{"compound": "KNa2YSi6O15", "space_group": "Imma", "method": "r2SCAN meta-GGA", "elastic stiffness constant C11 [GPa]": 146, "elastic stiffness constant C12 [GPa]": 64.7, "elastic stiffness constant C13 [GPa]": 29.1, "elastic stiffness constant C22 [GPa]": 127, "elastic stiffness constant C23 [GPa]": 39.5, "elastic stiffness constant C33 [GPa]": 89.5}
{"compound": "YAu₄Zn", "space_group": "C2/m", "method": "r2SCAN meta-GGA", "real part of the dielectric function at 633 nm": -12, "Im(ε) at 633 nm": 13}
{"compound": "MgIn₂Te₄", "space_group": "R-3m", "method": "r2SCAN+rVV10", "electric field gradient Vzz at Mg [×10²¹ V/m²]": 0.173, "asymmetry parameter η of the Mg EFG tensor": 0.00, "magnitude of the Mg quadrupole coupling constant [MHz]": 0.833, "max. NQR freq. (Mg) [MHz]": 0.250, "electric field gradient Vzz at In [×10²¹ V/m²]": -9.15, "asymmetry parameter η of the In EFG tensor": 0.00}
{"compound": "RbLiHfO₃", "space_group": "Cmcm", "method": "r2SCAN shifted to the HSE06 gap", "refractive index extrapolated to infinite wavelength": 1.81, "clamped-ion dielectric permittivity ε(∞)": 3.27, "RI at 589 nm": 1.83, "birefringence Δn at long wavelengths": 0.107, "double refraction for 589 nm light": 0.115, "Abbe's number": 46}
{"compound": "BaAu₄Ge₁₂", "space_group": "Im-3", "method": "r2SCAN meta-GGA", "interband ε2 at 0.5 eV": 58, "interband ε2 at 0.75 eV": 50, "interband ε2 at 1 eV": 50, "interband ε2 at 1.25 eV": 32, "interband ε2 at 1.5 eV": 36, "interband ε2 at 2 eV": 35}
{"compound": "CdPb₂O₂At₂", "space_group": "C2/m", "method": "r2SCAN meta-GGA", "r2SCAN band gap without spin-orbit coupling [eV]": 2.23}
{"compound": "Sc₅HfC₄", "space_group": "C2/m", "method": "r2SCAN meta-GGA", "volume [Å³ per atom]": 15.5}
{"compound": "TiCr₃Al₂C₂", "space_group": "P3m1", "method": "r2SCAN meta-GGA", "remark": "metallic, and in good metals electrons carry most of the heat", "bulk modulus divided by modulus of rigidity": 1.19, "longitudinal sound velocity vL [km s⁻¹]": 8.13, "vt [km s⁻¹]": 5.12, "average sound speed v_avg [km s⁻¹]": 5.64, "Debye temperature θD [K]": 736, "κ_min [W/m·K]": 2.0}
{"compound": "Sr2Ga5Ge", "space_group": "Cmcm", "method": "r2SCAN meta-GGA", "optical reflectivity R at 450 nm [%]": 60, "optical reflectivity R at 550 nm [%]": 56, "optical reflectivity R at 633 nm [%]": 55, "optical reflectivity R at 650 nm [%]": 55}
{"compound": "YPt₂Si", "space_group": "Cmcm", "method": "r2SCAN meta-GGA", "optical reflectivity R at 450 nm [%]": 47, "optical reflectivity R at 550 nm [%]": 48, "optical reflectivity R at 633 nm [%]": 45, "optical reflectivity R at 650 nm [%]": 45}
{"compound": "NaPu₂Cl₆", "space_group": "P4₂/mnm", "method": "r2SCAN+rVV10", "enthalpy of formation [eV/atom]": -2.35}
{"compound": "CeNdGeCl₂", "space_group": "P3m1", "method": "r2SCAN+rVV10", "shortest Ce–Cl bond length [angstrom]": 2.91, "shortest Nd–Cl bond length [angstrom]": 2.91, "shortest Nd–Ge bond length [angstrom]": 2.99}
{"compound": "Pb₅Bi₂S₈", "space_group": "P-3m1", "method": "r2SCAN+rVV10", "electric field gradient Vzz at Bi [×10²¹ V/m²]": 3.04, "asymmetry parameter η of the Bi EFG tensor": 0.00, "magnitude of the Bi quadrupole coupling constant [MHz]": 31.0, "max. NQR freq. (Bi) [MHz]": 5.17}
{"compound": "Ca₃Y₃ScS₈", "space_group": "R-3m", "method": "r2SCAN meta-GGA", "remark": "metallic, and in good metals electrons carry most of the heat", "bulk modulus divided by modulus of rigidity": 1.51, "longitudinal sound velocity vL [km s⁻¹]": 6.26, "vt [km s⁻¹]": 3.71, "average sound speed v_avg [km s⁻¹]": 4.11, "Debye temperature θD [K]": 431, "κ_min [W/m·K]": 0.94}
{"compound": "Ba₂LaPaO₆", "space_group": "P2₁/c", "method": "r2SCAN meta-GGA", "average Bader charge of Ba [e]": 1.57, "average Bader charge of La [e]": 2.12, "average Bader charge of Pa [e]": 2.89, "average Bader charge of O [e]": -1.36}
{"compound": "C₁₂H₈CuN₂O₄", "space_group": "Cc", "method": "HSE06 hybrid DFT", "maximum absolute local magnetic moment on Cu (atomic-sphere integration) [μ_B]": 0.74}
{"compound": "Cs₂KMo₃F₁₂", "space_group": "R-3m", "method": "r2SCAN+U", "electron DOS mass mde [mₑ]": 1.4, "300 K effective density of conduction-band states NC [cm⁻³]": 4.2e+19, "energy distance to the next-lowest conduction band with the same spin orientation [eV]": 0.60, "energy separation to the opposite-spin conduction band minimum [eV]": 0.11, "effective hole mass [mₑ]": 4.5, "hole density-of-states effective mass [mₑ]": 6.7}
{"compound": "La₂YScBi₄", "space_group": "P2/m", "method": "r2SCAN+rVV10", "mean interband ε″ (800–2500 nm)": 11}
{"compound": "MgCrP2O7", "space_group": "P-1", "method": "r2SCAN+U", "elastic stiffness constant C11 [GPa]": 213, "elastic stiffness constant C12 [GPa]": 43.6, "elastic stiffness constant C13 [GPa]": 31.7, "elastic stiffness constant C22 [GPa]": 245, "elastic stiffness constant C23 [GPa]": 18.1, "elastic stiffness constant C33 [GPa]": 90.9}
{"compound": "CsLi₂BaBr₅", "space_group": "P4/mmm", "method": "r2SCAN+rVV10", "enthalpy of formation [eV/atom]": -2.08}
{"compound": "Ti₅TaC₃", "space_group": "C2/m", "method": "r2SCAN meta-GGA", "electric field gradient Vzz at Ta [×10²¹ V/m²]": 40.6, "asymmetry parameter η of the Ta EFG tensor": 0.87, "magnitude of the Ta quadrupole coupling constant [MHz]": 3111, "max. NQR freq. (Ta) [MHz]": 613}
{"compound": "calcium ferrite-type NaMn₂O₄", "method": "r2SCAN+U", "elastic stiffness constant C11 [GPa]": 241, "elastic stiffness constant C12 [GPa]": 59.1, "elastic stiffness constant C13 [GPa]": 56.0, "elastic stiffness constant C22 [GPa]": 384, "elastic stiffness constant C23 [GPa]": 73.7, "elastic stiffness constant C33 [GPa]": 145}
{"compound": "TlFe(SeO₄)₂", "space_group": "R-3", "method": "r2SCAN+U", "⟨V_Bader⟩(Tl) [Å3]": 31.4, "⟨V_Bader⟩(Fe) [Å3]": 7.5, "⟨V_Bader⟩(Se) [Å3]": 8.2, "⟨V_Bader⟩(O) [Å3]": 15.6}
{"compound": "Sc₂HfCo₂", "space_group": "Cmmm", "method": "r2SCAN meta-GGA", "enthalpy of formation [eV/atom]": -0.24}